crystal  space group  case  method  result
LiOH  P4/nmm  2D slab, 3 monolayers  PBE  ionisation energy 4.88 eV
Th3Na  Pm-3m  (111) surface plane, film thickness 14.3 Å  r2SCAN+SOC  surface energy γ 0.88 J m-2
FeNiB  -  (010) film, about 8 Å thick ({100} on the underlying tetragonal axes)  PBEsol  average DOS within approximately ±0.2 eV of the Fermi level 0.800 states/eV per atom; spin polarization near the Fermi level -48.92 %; max. atomic spin moment ms 2.406 μB
Nb2C  -  slab cut parallel to the (10-10) plane, roughly 11 Å in thickness, outermost Nb sites occupied by Ta  PBE  E_vac − EF 3.64 eV